Calculated properties

Task: estimate the ωB97M-V without VV10//ωB97X-D3(BJ) result for gaseous ClO2 (name: chlorine dioxide) (remark: not checked against measurements).
Answer: rotationally averaged electronic polarisability in the static limit 3.88 Å^3